First-principles data

glassy InGaZnO4, O atom (bonded to 2 In and 1 Ga; 3.83 Å from the defect) at an O vacancy holding one H (charge -1; as H on metal; the missing O was bonded to 3 In; nearest metals In at 1.9 Å, In at 2.0 Å, In at 2.2 Å, Zn at 3.0 Å and In at 3.1 Å) by HSE06 on r2SCAN geometries (remark: such values missed their lab check; a learned potential made the glass; it may ionize in a larger cell; metals trap two of the electrons, and in HSE06 such forms are almost never as stable as charge +1) → quadrupole coupling C_Q of ¹⁷O 5.74 MHz